Computed values

At the r2SCAN+rVV10 with PBEsol's Born charges and ε∞ level, RP-phase Ca$_{4}$Ti$_{3}$O$_{10}$ ((001) film biaxially strained by 0%, P21/c structure, indexed on the parent RP cell with a ≤ b, single domain, clamped at constant strain, 0 K) (remark: this method missed its lab check; the Ruddlesden-Popper cell can't hold tilts that may lower it) shows an effective dielectric constant perpendicular to the film plane over a ±1 MV/cm field range of 34.0, a P(1 MV/cm) − P(0) along the film normal of 2.92 μC/cm2 and an out-of-plane W$_{st}$ at 1 MV/cm of 1.46 J/cm³.